{"compound": "anatase-type ZrO2", "space_group": "I41/amd", "system": "-0.75% uniaxial strain along [001]", "method": "DFT (PBEsol)", "strain energy [meV/atom]": 0.373, "uniaxial stress (tension positive) [GPa]": -0.952}